DFT results

With GGA-PBEsol, we obtain for orthorhombic Rb₈K₄AsP₃ in Imm2, #44 a formation energy referenced to the P63/mmc phases of Rb₂KAs and Rb₂KP of 0.660 meV per atom.
With HSE06 hybrid DFT, we obtain for orthorhombic Rb₈K₄As₃P in Imm2, #44 a formation energy referenced to the P63/mmc phases of Rb₂KAs and Rb₂KP of 0.667 meV per atom.
Calculations on monoclinic Rb₄K₂AsP in C2/m, #12 with r2SCAN meta-GGA yield a formation energy referenced to the P63/mmc phases of Rb₂KAs and Rb₂KP of 0.705 meV per atom.